First-principles data

the gas-phase dissociative ionization e⁻ + NiPr2 → CH3CHNCH(CH3)2 + CH3⁺ + 2 e⁻, parent molecule: diisopropylaminyl radical by CCSD(T)//ωB97X-D3(BJ) (remark: not checked against measurements) => thermochemical threshold E_th(0 K) 10.55 eV
monoclinic HfO2, complex formed by the hydrogen interstitial and aluminum incorporated on the hafnium sublattice, charge +1, spin 1/2, about C1 symmetry, nucleus: O with 3 Hf at 2.05 to 2.15 Å, 2.61 Å from the atom with the most spin by r2SCAN on HSE06 geometries (remark: a lower, rearranged state exists; the sign means little, as η is near 1) => nuclear quadrupole coupling constant of ¹⁷O -1.11 MHz
threefold-coordinated C atom with one dangling bond and three Si neighbours, near the interface between Al2O3 and 4H-SiC(0001), 1.0 Å into the 4H-SiC from its (000-1) carbon-face interface with Al2O3 (interface 2) by HSE06 hybrid DFT (remark: one site in one model; this method failed its lab check) => 0/-1 trap level above the valence band edge of 4H-SiC 1.39 eV
α-cristobalite SiO2(101) surface with 4.9 single silanol groups per nm², band of the antisymmetric Si-O stretch of O bonded to two Si (mixed with the rock of CH3 bonded to N; one mode per cell) at the reacting site after the step O-H* + SiMe2(NMe2)2 → O-SiMe(NMe2)2* + CH4, cell area 1.6 nm² by DFT (PBEsol) (remark: not checked against measurements; the product may have lower forms; rough, from few k-points) => I_IR per cell (in-plane, x + y) 130 km/mol
monoclinic ZrO2(-111), hydroxylated (4.5 bridging OH per nm²), tetrakis(dimethylamido)hafnium adsorbed on a full inhibitor layer of (dimethylamino)trimethylsilane (bound by SiMe3(NMe2) + H* → SiC3H9* + C2H7N; 3.0 per nm²), 1.33 nm² supercell by transition-state theory on ωB97M-V//r2SCAN+rVV10 (remark: not checked against measurements; with estimated vibrations) => 150 °C rate constant for desorption as the intact molecule, as log10(k/s⁻¹) 11.1, 250 °C rate constant for desorption as the intact molecule, as log10(k/s⁻¹) 12.6
amorphous Si3N4 with 4.3 NH2 and 4.3 NH per nm², reaction N-H* + benzaldehyde → N-(benzaldehyde·H)*, 1.16 nm² cell by HSE06-D3(BJ)//r2SCAN+rVV10 (remark: r2SCAN+rVV10 missed its lab check on barriers; its edge-sharing tetrahedra may be unusually reactive; one patch of a glass that a learned potential made; the slab has a lower form) => barrier height measured from the adsorbed state 0.96 eV, E_TS − E(separated reactants) 0.08 eV
ion-pair production in the gas phase (e + GaCl(NH3) → Ga(NH3)⁺ + Cl⁻ + e) by ωB97M-V//ωB97X-D3(BJ) (remark: not checked against measurements) => thermochemical threshold E_th(0 K) 6.15 eV
amorphous Si2N2O surface model with NH2, OH and NH groups at respective areal densities of 1.7, 3.4 and 3.4 nm⁻², reaction Mo(CO)6 → Mo(CO)5* + CO, 1.18 nm² surface unit cell, gas-phase pressure of 10 Pa by transition-state theory on ωB97M-V//r2SCAN+rVV10 (remark: r2SCAN+rVV10 missed its lab check on sticking probabilities; its edge-sharing tetrahedra may be unusually reactive; one patch of a glass that a learned potential made; the slab has a lower form) => Arrhenius activation energy referenced to the adsorbed state at 250 °C 1.21 eV, decadic logarithm of the rate coefficient in s⁻¹ for reaction out of the adsorbed state at 250 °C 1.5, log10 of the backward rate constant (s⁻¹) at 250 °C 7.6, decadic logarithm of the reaction probability per incident molecule at 250 °C -9.9
Zn/Si co-doped rocksalt AlN with 8.33% Zn and 8.33% Si on the cation sites, fully relaxed, single Al40Zn4Si4N48 SQS by r2SCAN meta-GGA (remark: not checked against measurements) => cell parameter a 4.050 Å
(100)-oriented silicon (2x1 reconstruction, each dimer atom passivated by one hydrogen atom), ordered monolayer of the alkyne C12H5F17 (Si-H* + R-C≡CH → Si-CH=CHR*, R = 1H,1H,2H,2H-perfluorodecyl), 3.38 molecules/nm², 2 per cell by optB88-vdW on rev-vdW-DF2 geometries (remark: this kind of calculation missed its lab check; such changes were mostly too negative) => surface-dipole contribution to the work function change on coating (vacuum-level step, no band bending) 0.82 eV
amorphous In2O3 (a-In2O3), In atom (bonded to 6 O; 3.51 Å from the defect) at interstitial H (charge +1; as a hydroxyl; nearest metals In at 2.6 Å, In at 2.6 Å, In at 2.9 Å, In at 3.0 Å and In at 3.2 Å) by r2SCAN meta-GGA (remark: such values missed their lab check, which had only other elements; a learned potential made the glass) => indium-115 quadrupolar coupling C_Q -135 MHz, asymmetry η_Q of the quadrupole coupling tensor 0.21
TiPdSi in Pnma, r²SCAN meta-GGA geometry, axes labelled c, a, b from longest to shortest by r2SCAN+SOC + Boltzmann transport with a constant mean free path (remark: the same calculation in r2SCAN missed its lab check; a component's sign depends on the scattering that is assumed) => ordinary Hall coefficient for B ∥ a and ω_cτ ≪ 1 at 295 K (R_H < 0 for electrons) 10.8 ×10⁻¹⁰ m³/C, normal Hall coefficient at 295 K (low field along b, negative for n-type conduction) 98.9 ×10⁻¹⁰ m³/C, low-field ordinary Hall coefficient R_H at 295 K for B ∥ c 38.4 ×10⁻¹⁰ m³/C, direction-averaged ordinary low-field Hall coefficient R_H at 295 K (negative for electrons) 49.4 ×10⁻¹⁰ m³/C